First-principles data

When a two-dimensional crystal of α-SnSe (Pnma) (N = 2 layers) is calculated with PBE0@PBE, the calculated minimum direct band gap is 1.850 eV. Experiment gives bulk SnSe (orthorhombic, Pnma) a smallest direct gap of 1.2 eV (300 K).